orthorhombic antipolar ZrO2 (space group No. 61, Pbca) containing neodymium on 6.25% of its cation sites and charge-balancing oxygen vacancies on 1.56% of its O sites (in-plane lattice fixed to the polar phase's (001) plane at 0% biaxial strain, most stable orientation of this phase, one Zr30Nd2O63 special quasirandom structure) was studied in r2SCAN+rVV10, where its ECN of Nd equals 6.5, its d_mean(Nd), bond length equals 2.351 Å, its ECN of Zr equals 6.7, its d_mean(Zr), bond length equals 2.151 Å, its ECN of O equals 3.4 and its d_mean(O), bond length equals 2.155 Å.
Within r2SCAN+rVV10, (Nd, F) co-doped anatase TiO2 (1 Nd_Ti + 1 F_O in 16 f.u.) (most stable configuration found, fully relaxed cell, P1 symmetry) (remark: not checked against measurements) is found to have an ECoN(Nd) of 5.8, a largest neodymium shift from the ideal position of 0.05 Å, a largest oxygen shift from the ideal position of 0.51 Å and a largest fluorine shift from the ideal position of 0.78 Å.